DFT results

r²SCAN predicts that AgHgAlTe3 (space group Cm) has a volume of 32.3 Å³/atom.
HISS predicts that MgHgSn2As3P (space group P1) has a volume of 26.8 Å³/atom.
LDA gives Zr2CrMn2Fe (space group C2/m) (remark: doubtful: it includes the strain energy of another functional's geometry) an energy of mixing from Zr2CrMn3 and Zr2CrFe3 in the R-3m structure of -36.91 meV/atom.
PBEsol gives cubic diamond (C) (uniaxially strained by +1.2% along [111]) a static permittivity of 5.8. When unstrained C (diamond, Fd-3m) is measured, the static permittivity is 5.7 (CVD).
LDA predicts that KICl2 (space group R-3m) has an elastic constant C13 of 12.33 GPa, an elastic constant C33 of 20.84 GPa, an elastic constant C44 of 10.97 GPa, a Poisson's ratio (Hill average) of 0.336, a longitudinal speed of sound in a polycrystal of 2.784 km/s and a transverse speed of sound in a polycrystal of 1.383 km/s.
r²SCAN predicts that SnGeSi2O8 (space group P2/m) has a mean electron mass of 0.33 m_e.
rVV10 predicts that ZnPS3 (space group R-3) has an energy of formation of -0.52 eV/atom.
PET-OMat-S+D3(BJ) (machine-learned potential) gives Sr4Sb2O (space group I4mm) ((001) plane strained biaxially by +1.2%) an energy relative to the unstrained cell of 2.346 meV/atom and a mean in-plane stress, positive in tension of 1.069 GPa.
TPSSh predicts that InGeCrF6 (space group P3) has a net moment of 0.33 μB/atom.
LDA predicts that La2SeO (space group P4/mmm) (remark: doubtful: the cell and its end members may not have kept one structure) has an energy of mixing from LaSe and LaO in the Fm-3m structure of 405.8 meV/atom.
optB88-vdW predicts that MgCu2SiS2TeSe (space group P1) has an energy of formation of -0.58 eV/atom.
r²SCAN predicts that BaHSBr (space group P6_3mc) has a density of 3.470 g/cm³, a mean distance to the nearest neighbour of 2.265 Å, a lattice constant a of 5.232 Å, a lattice constant c of 10.11 Å and a mean distance from the Br site to its 13 nearest neighbours of 3.624 Å.